Calculated properties

Task: estimate the ωB97M-V//ωB97X-D3(BJ) result for gaseous ReO2(OH) (name: hydroxodioxorhenium).
Answer: contribution of rhenium 5d atomic orbitals to the molecular orbital holding the excess electron in the relaxed anion 71 %, contribution of oxygen 2p atomic orbitals to the molecular orbital holding the excess electron in the relaxed anion 20 % and root-mean-square orbital radius r_rms of the excess electron (relaxed anion) 1.4 Å

Q: What does ωB97M-V//ωB97X-D3(BJ) give for gaseous ReOF4 (name: tetrafluorooxorhenium)?
A: The contribution of rhenium 5d atomic orbitals to the molecular orbital holding the excess electron in the relaxed anion is 75 %, the contribution of fluorine 2p atomic orbitals to the molecular orbital holding the excess electron in the relaxed anion is 22 % and the root-mean-square orbital radius r_rms of the excess electron (relaxed anion) is 1.3 Å.

Task: estimate the ωB97M-V//ωB97X-D3(BJ) result for gaseous ReOCl3 (name: trichlorooxorhenium).
Answer: contribution of rhenium 5d atomic orbitals to the molecular orbital holding the excess electron in the relaxed anion 74 %, contribution of chlorine 3p atomic orbitals to the molecular orbital holding the excess electron in the relaxed anion 22 % and root-mean-square orbital radius r_rms of the excess electron (relaxed anion) 1.6 Å

Task: estimate the ωB97M-V//ωB97X-D3(BJ) result for gaseous ReO3F (name: fluorotrioxorhenium).
Answer: contribution of rhenium 5d atomic orbitals to the molecular orbital holding the excess electron in the relaxed anion 46 %, contribution of oxygen 2p atomic orbitals to the molecular orbital holding the excess electron in the relaxed anion 33 %, contribution of rhenium 6s atomic orbitals to the molecular orbital holding the excess electron in the relaxed anion 12 %, contribution of fluorine 2p atomic orbitals to the molecular orbital holding the excess electron in the relaxed anion 6 % and root-mean-square orbital radius r_rms of the excess electron (relaxed anion) 1.6 Å

Task: estimate the ωB97M-V//ωB97X-D3(BJ) result for gaseous ReO2(OMe) (name: methoxodioxorhenium).
Answer: contribution of rhenium 5d atomic orbitals to the molecular orbital holding the excess electron in the relaxed anion 68 %, contribution of oxygen 2p atomic orbitals to the molecular orbital holding the excess electron in the relaxed anion 20 %, contribution of rhenium 6s atomic orbitals to the molecular orbital holding the excess electron in the relaxed anion 4 %, proportion of the additional electron's orbital in the relaxed negative ion not described by the free atoms' occupied shells 5 % and root-mean-square orbital radius r_rms of the excess electron (relaxed anion) 1.4 Å

Q: What does ωB97M-V//ωB97X-D3(BJ) give for gaseous ReCl4 (name: rhenium tetrachloride)?
A: The contribution of rhenium 5d atomic orbitals to the molecular orbital holding the excess electron in the relaxed anion is 62 %, the contribution of chlorine 3p atomic orbitals to the molecular orbital holding the excess electron in the relaxed anion is 37 % and the root-mean-square orbital radius r_rms of the excess electron (relaxed anion) is 1.8 Å.